Calculated properties

Q: What does LAK on r2SCAN geometries give for a Zn atom (bonded to 4 O; 3.95 Å from the defect) at an O vacancy holding one H (charge +1; as H on metal; the missing O was bonded to 2 Ga and 2 Zn; nearest metals Zn at 1.6 Å, Zn at 2.2 Å, Ga at 2.3 Å, Ga at 2.6 Å and Ga at 3.5 Å) in amorphous InGaZnO4 (cooled at 3 K/ps) (remark: such values missed their lab check; a learned potential made the glass)?
A: The quadrupole coupling C_Q of ⁶⁷Zn is -13.9 MHz.